| formula | symmetry | system | functional | remark | result |
|---|---|---|---|---|---|
| Bi₂S₃ | - | nanosheet | LDA | - | E_vac − E_VBM 6.44 eV |
| cubic Li₃Bi | Fm3̄m | ε_[111] = -1.5%, uniaxial | PBE+D3(BJ) | - | mean atomic volume 17.4 Å³ per atom |
| Ru2PtNi | P4/mmm | +1.2% uniaxial strain along [100] | r2SCAN+rVV10 | - | density of states N(E) averaged over approximately E_F ± 0.2 eV 1.540 states/eV per atom; mean carrier speed at the Fermi energy 3.272 10⁵ m/s |
| Hg₃In₂S₆ | P3m1 | - | rev-vdW-DF2 | - | formation energy -0.35 eV atom⁻¹ |
| FeCoGa2 | P4/mmm | -3.6% uniaxial strain along [110] | PBEsol | - | density of states N(E) averaged over approximately E_F ± 0.2 eV 0.744 states/eV per atom; mean carrier speed at the Fermi energy 2.655 10⁵ m/s; spin polarization near the Fermi level -51.33 %; highest spin moment of any atom 0.518 μ_B; uniaxial stress (tension positive) -9.948 GPa |
| Ge₅C₃ | Pm | 3 GPa | SCAN | - | density of states N(E) averaged over approximately E_F ± 0.2 eV 0.285 states/eV per atom |
| AlInGa₂O₆ | P3̄m1 | +1.5% (101̄0) biaxial strain | r2SCAN | doubtful: it includes the strain energy of another functional's geometry | E(ε) − E(0) 8.252 meV/atom |
| LiPb | P4/mmm | - | LDA | - | density of states N(E) averaged over approximately E_F ± 0.2 eV 0.336 states/eV per atom; mean carrier speed at the Fermi energy 13.55 10⁵ m/s |
| ordered W₀.₅Mo₀.₅Te₂ | - | nanosheet, under an in-plane biaxial strain of -2% | PBE0@PBE | - | E_vac − E_VBM 5.23 eV |
| PtNi₃Al₄ | Pm | - | PBEsol | - | density of states N(E) averaged over approximately E_F ± 0.2 eV 0.342 states/eV per atom |
| NaLiFe₂F₆ | Amm2 | - | PBEsol | - | formation energy -2.22 eV atom⁻¹ |
| PtNi₃Ge₂Si₂ | P4mm | -2% (001) biaxial strain | SevenNet-l3i5 (machine-learned potential) | - | E(ε) − E(0) 5.252 meV/atom; mean in-plane normal stress in the tension-positive convention -3.202 GPa |
| TaNbWC3 | P3m1 | -2.25% uniaxial strain along [0001] | PBEsol | - | density of states N(E) averaged over approximately E_F ± 0.2 eV 0.373 states/eV per atom; E(ε) − E(0) 7.304 meV/atom; uniaxial stress (tension positive) -9.719 GPa |
| NaBiS₂ | P4/mmm | 4 GPa | r2SCAN+D3(BJ) | - | mean atomic volume 21.2 Å³ per atom |
| Ga6PAs5 | Cm | on the lattice of In6PAs5 | PBEsol | - | calculated electronic band gap 0.00 eV |
| Ti₂NbMo₃ | Cmmm | -1.2% (001) biaxial strain | PBEsol | - | cell parameter a 3.130 Å; lattice constant b 4.517 Å; cell length c 13.18 Å; theoretical density 8.493 g/cc; nearest-neighbor distance averaged over all atoms 2.681 Å; shortest Ti–neighbor distance in the first coordination shell 2.660 Å |